- AuAg2Te2 (space group C2/m), +2.4% biaxial strain in the (010) plane, other dimensions held: PBEsol electronic DOS in a window of about ±0.2 eV centered on the Fermi energy 0.290 states/eV per atom, strain energy 4.020 meV per atom, average in-plane stress (tensile positive) 1.161 GPa